formula, symmetry, case, functional, remark, result
In2ZrCl6, "P-31m, No. 162", under 3 GPa pressure, SCAN0, -, calculated bandgap energy 3.15 eV
ordered In0.625Ga0.375N, "C2/m, No. 12", -, DFT-HSE06, -, calculated bandgap energy 1.35 eV
Sr2Fe3O5, "Cmmm, No. 65", magnetic moments reversed on every other (001) plane, SOGGA11, -, DOS near EF (about ±0.4 eV) 0.738 states/eV per atom; maximum local spin moment 2.914 Bohr magnetons
Ni3Fe, Pmmm, -, DFT-r2SCAN, -, volumetric mass density 8.873 g/cm³; average nearest-neighbor distance 2.455 angstrom; a 2.485 angstrom; b-axis lattice constant 3.500 angstrom; unit-cell edge length c 4.991 angstrom; minimum distance from Ni to any other atom 2.434 angstrom
WRh2, "I4/mmm, No. 139", -, HSE12s, -, Debye temperature ΘD from the average sound velocity 428.1 K
BaHgAsF, "P4/nmm, No. 129", under 1.5 GPa pressure, DFT-r2SCAN, -, a 4.458 angstrom; volumetric mass density 7.884 g/cm³; average nearest-neighbor distance 2.725 angstrom; smallest first-neighbour distance of barium 2.645 angstrom; distance from Ba to its farthest first-shell neighbor 2.645 angstrom; relative volume change -2.863 %
Mg3HfTi2Ag6, "Cmmm, No. 65", under uniaxial strain of -2% in the [100] direction, MACE-MPA-0 (machine-learned potential), doubtful: it relaxed to a cell whose proportions differ from the given one's by over 8%, average volume per atom 18.2 Å3/atom
Mg2AlTaO6, "R3, No. 146", -, DFT-r2SCAN, -, E_form -3.17 eV per atom
VMo3, Fm-3m, at 7.5 GPa, DFT (LDA), -, average volume per atom 14.1 Å3/atom
CaLaIrCo, Amm2, -, DFT-r2SCAN, -, calculated bandgap energy 0.00 eV
AuAgPd2In2, "P3m1, No. 156", -, DFT-PBEsol, -, DOS near EF (about ±0.2 eV) 0.383 states/eV per atom
MnCoCdSi, "P4mm, No. 99", "(100)-plane biaxial strain: +3.6%, cell clamped out of plane", DFT-PBEsol, -, DOS near EF (about ±0.2 eV) 0.454 states/eV per atom; ⟨vF⟩ 3.744 10⁵ m/s; spin polarisation in the vicinity of the Fermi level -10.41 %; maximum local spin moment 2.643 Bohr magnetons; E(ε) − E(0) 31.88 meV atom⁻¹; mean biaxial stress (tension positive) 9.923 GPa